Crystal, Space group, System, Method, Remark, Result
rhombohedral tin monocarbide (SnC), "R-3m, rhombohedral", "Sb_Sn defect, substitution level 1/14", TPSS, -, DOS near EF (about ±0.4 eV) 0.214 states/eV per atom
cubic TiRuNiAl, "F-43m, cubic", "Ti_Ni^{×} defect, calculated in a cell of 32 atoms", GGA-PBEsol, -, DOS near EF (about ±0.4 eV) 0.654 states/eV per atom
Y2RuNi, Fm-3m, -, HSE, -, DOS near EF (about ±0.4 eV) 0.406 states/eV per atom
SnW3Se8, P-3m1, -, rSCAN, -, DOS near EF (about ±0.4 eV) 0.518 states/eV per atom
tetragonal V4Al5, "I4/mmm, tetragonal", "W_V defect, substitution level 1/12", r²SCAN, -, DOS near EF (about ±0.4 eV) 0.662 states/eV per atom
tetragonal Ca4PtBiO, "I4mm, tetragonal", "Ca_Bi^{×} defect, calculated in a cell of 35 atoms", r²SCAN, -, DOS near EF (about ±0.4 eV) 0.399 states/eV per atom
rhombohedral ScHfN2, "R-3m, rhombohedral", "Hf_Sc^{×} defect, calculated in a cell of 28 atoms", HSE, doubtful, DOS near EF (about ±0.4 eV) 0.181 states/eV per atom
Mo2RhPt, Pmm2, "neutral Mo vacancy (site 2 of 2), 32-atom cell", GGA-PBEsol, -, DOS near EF (about ±0.4 eV) 0.736 states/eV per atom
A-site-ordered perovskite CaPd3V4O12, -, "Mo_V defect, substitution level 1/8", WC, -, DOS near EF (about ±0.4 eV) 0.478 states/eV per atom; spin polarization near EF 41.50 %; cell spin magnetic moment 7.308 μ_B; maximum spin magnetic moment on a single atom 0.988 μ_B
triclinic ordered Ge1.75Si1.25C, "P1, triclinic", -, GGA-PBEsol, -, DOS near EF (about ±0.4 eV) 0.188 states/eV per atom
rhombohedral Rh3Ga4, "R-3m, rhombohedral", -, GGA-PBEsol, -, DOS near EF (about ±0.4 eV) 0.436 states/eV per atom
V12MnAl3, Pmmm, "neutral V vacancy (site 1 of 5), 32-atom cell", r²SCAN, -, DOS near EF (about ±0.4 eV) 1.133 states/eV per atom
Ga5Al3N6As2, P3m1, "Ge substituting for As (next to 4 Ga), 1 in 6", MS1, -, DOS near EF (about ±0.4 eV) 0.100 states/eV per atom
triclinic Ti3Au3Zn3Al2Ga, "P-1, triclinic", -, GGA-PBEsol, -, DOS near EF (about ±0.4 eV) 0.591 states/eV per atom; Voigt–Reuss–Hill shear modulus 63.50 GPa; VRH Young's modulus 164.8 GPa; max. Γ phonon freq. (computed cell) 335.5 cm-1; ΔH_mix relative to TiAuZnGa (Pmmm) and TiAuZnAl (Pmmm) 0.145 meV per atom; VRH Poisson's ratio 0.297
hexagonal Zr10Ga3Bi3, "P-62m, hexagonal", "V_Zr^{×} defect (next to 2 Bi, 3 Ga and 10 Zr), calculated in a cell of 32 atoms", r²SCAN, -, DOS near EF (about ±0.4 eV) 0.606 states/eV per atom
tetragonal FeCoAl2, "P4/mmm, tetragonal", "Co_Al^{×} defect, biaxially strained by +2.25% in the (001) plane, cell of 32 atoms", r²SCAN, -, DOS near EF (about ±0.4 eV) 0.514 states/eV per atom; spin polarization near EF -33.55 %; cell spin magnetic moment 6.454 μ_B; maximum spin magnetic moment on a single atom 2.073 μ_B
tetragonal copper monoxide (CuO), "P4_2/mmc, tetragonal", -, r²SCAN-L, -, DOS near EF (about ±0.4 eV) 0.584 states/eV per atom
In3Sn, Pm-3m, "neutral C interstitial, 32-atom cell", HSEsol, doubtful, DOS near EF (about ±0.4 eV) 0.425 states/eV per atom
TiCu2Al, Fm-3m, "Pt substituting for Cu, 1 in 16", HSE, -, DOS near EF (about ±0.4 eV) 0.278 states/eV per atom
B2 TiRu, "Pm-3m, cubic", -, GGA-PBEsol, -, DOS near EF (about ±0.4 eV) 0.291 states/eV per atom
B2 PdAl, Pm-3m, "Ni substituting for Pd, 1 in 16", r²SCAN, -, DOS near EF (about ±0.4 eV) 0.327 states/eV per atom
tetragonal Sc2TiRh5B2, "P4/mbm, tetragonal", "P_B defect, substitution level 1/8", MS-B86bl, -, DOS near EF (about ±0.4 eV) 0.290 states/eV per atom
orthorhombic Ru2Ni, "Cmcm, orthorhombic", "Au_Ni defect, substitution level 1/12", GGA-PBEsol, -, DOS near EF (about ±0.4 eV) 1.102 states/eV per atom
tetragonal La2CoPdC, "P4/mmm, tetragonal", "Zn_Pd defect, substitution level 1/6", AM05, -, DOS near EF (about ±0.4 eV) 0.587 states/eV per atom
tetragonal PtPd12In3, "P4/mmm, tetragonal", "Cd_In defect (site 1 of 2), substitution level 1/6", mBEEF, -, DOS near EF (about ±0.4 eV) 0.902 states/eV per atom
tetragonal NpSi3, "P4/mmm, tetragonal", "Hf_Np defect, substitution level 1/8", GGA-PBEsol, -, DOS near EF (about ±0.4 eV) 1.053 states/eV per atom; spin polarization near EF 8.84 %; maximum spin magnetic moment on a single atom 2.429 μ_B
trigonal FeCo7Ni2, "P3m1, trigonal", -, MGGAC, -, DOS near EF (about ±0.4 eV) 0.712 states/eV per atom; spin polarization near EF -64.81 %; maximum spin magnetic moment on a single atom 2.810 μ_B
Zr2TiNb3N6, P3m1, "S substituting for N (site 3 of 6), 1 in 24", GGA-PBEsol, -, DOS near EF (about ±0.4 eV) 0.355 states/eV per atom
hexagonal Mg14NbBi, "P-6m2, hexagonal", "V_Mg^{×} defect (next to 12 Mg), calculated in a cell of 48 atoms", OFR2, -, DOS near EF (about ±0.4 eV) 0.487 states/eV per atom
rhombohedral Ta3Ti2V2C7, "R-3m, rhombohedral", -, GGA-PBEsol, -, DOS near EF (about ±0.4 eV) 0.354 states/eV per atom
monoclinic Zr7C3N4, "Cm, monoclinic", "Si_C defect (site 2 of 3), substitution level 1/9", LDA, -, DOS near EF (about ±0.4 eV) 0.261 states/eV per atom
C14 YOs2, "P6_3/mmc, hexagonal", "Ca_Y defect, Ca doping level: 8.33%", GGA-PBEsol, -, DOS near EF (about ±0.4 eV) 0.935 states/eV per atom